First-principles data

When hexagonal ScRh6Ge4 (space group P-6m2) is calculated with r2SCAN meta-GGA, the phonon-limited resistivity at 300 K along the most conductive direction (r2SCAN, with any spin-orbit correction) is 28.41 μΩ·cm.

We ran r2SCAN meta-GGA on the (001) surface of CsLa2Ti2NbO10 (space group P4mm) and found that its E_surf is 0.3 J m-2.

When tetragonal Tm4Mn4Sn7 (space group I4/mmm) is calculated with r2SCAN meta-GGA (remark: 4f moments left out), the max. atomic moment is 3.75 μ_B, the μ_0M_s is 0.00 T, the magnitude of the spin polarization at the Fermi level is 0.00 % and the energy gain of the FM state over the most stable alternative spin configuration is -39 meV per magnetic atom.

When cubic Ho6Tl2C(111) (space group Fm-3m) is calculated with r2SCAN meta-GGA, the E_surf is 1.0 J m-2.

When PtGe2 (space group Pnnm) is calculated with r2SCAN meta-GGA, the hyperbolic bandwidth is 0.08 eV, the C* (CIE L*C*h) is 6, the L* value is 72, the CIELAB a* is 0.00, the b* color value (+ yellow, − blue) is -6 and the lowest plasma energy E_p over electric-field directions is 3.83 eV.

We ran r2SCAN+rVV10 on orthorhombic InAl2N3 (space group Cmc21) and found that its crystallographic density D_x is 4.94 g cm⁻³, its formation energy with respect to competing phases is 5 meV per atom and its cohesive energy of the solid is 5.25 eV per atom.

When tetragonal MnCoAl2 (space group I4/mmm) (double counting: fixed, bands: r2scan, kelvin: 600) is calculated with r2SCAN+DMFT at 600 K with a fixed double counting, paramagnetic, with an assumed rate for phonons, the ρ_DMFT(600 K) is 91 μΩ·cm and the DMFT thermopower in the paramagnetic state at 600 K is -8 μV K⁻¹.

When tetragonal Zn4BeS5 (space group I-4m2) is calculated with HSE06 hybrid DFT, the calculated bandgap is 3.8 eV.

When tetragonal tribarium silicate (space group I4/mcm) is calculated with r2SCAN meta-GGA, the calculated E_P at the smallest direct gap is 0.00 eV.

We ran Meep, on r2SCAN on monoclinic La3Pt8Ga3 (space group C2/m) (gap: HSE06, wavelength: 193, period: 100, width: 30, height: 150) and found that its WGP ER (λ = 193 nm) is 19.1 dB and its TM transmittance of the wire-grid polarizer at 193 nm is 28 %.

We ran r2SCAN meta-GGA on monoclinic Ni2GeSi (space group P21/m) and found that its cell volume per atom is 13 Å³/atom.

When rhombohedral yttrium monoxide(10-11) (space group R-3m) is calculated with r2SCAN meta-GGA, the E_surf is 1.1 J m-2.

When alpha-strontium metatantalate is calculated with r2SCAN meta-GGA, the ε_∞ (r2SCAN) is 4.47.

When the (112) surface of ZrCuSn2 (space group P4/nmm) is calculated with r2SCAN meta-GGA, the work function Φ is 4.4 eV.

We ran r2SCAN meta-GGA on tetragonal Li5Ca3Ag2 (space group P4/mbm) and found that its crystallographic density D_x is 2.47 g cm⁻³, its formation energy with respect to competing phases is 24 meV per atom, its cohesive energy of the solid is 2.10 eV per atom and its D(E_F) is 0.54 per eV per atom.

When orthorhombic Ba2ZnS3 (space group Pnma) (temperature: 300) is calculated with DFT (PBEsol), the κ_L along the c axis at 300 K from the phonon BTE with PBEsol is 1.62 W/(m K).

We ran HSE06+D3 on tetragonal RbLiTe (space group P4/nmm) and found that its E_form is -1.3 eV per atom.

When orthorhombic BaTiOF4 (space group Pca21) is calculated with HSE06 hybrid DFT, the E_form is -3.7 eV per atom.

We ran rev-vdW-DF2 on orthorhombic Ga2AlN3 (space group Imm2) and found that its cell volume per atom is 11 Å³/atom.

When monoclinic BaSr2Y2Cu2PtO10 (space group Cm) is calculated with HSE06 hybrid DFT, the phonon MFP at 50% of cumulative κ_L at 300 K from the HSE06 Boltzmann transport equation is 8.8 nm and the 4ph share of the total scattering rate of heat-carrying phonons at 300 K (HSE06 phonon BTE) is 12.5 %.

When trigonal Hf2N2Se (space group P-3m1) is calculated with r2SCAN meta-GGA, the total magnetic moment per atom is 0.0 μB/atom.

When CuMg2InS4 (space group Pmn21) is calculated with HSE06 hybrid DFT, the calculated bandgap is 2.4 eV.

We ran r2SCAN meta-GGA on baddeleyite-type lutetium oxyfluoride and found that its cell volume per atom is 13 Å³/atom.

We ran r2SCANh on CuZn2AlS4 (space group I-42m) and found that its electronic dielectric constant is 5.38, its lowest optical phonon frequency ω_opt(Γ) is 87 cm-1 and its highest zone-centre phonon wavenumber with the longitudinal-optical (LO) correction is 475 cm-1.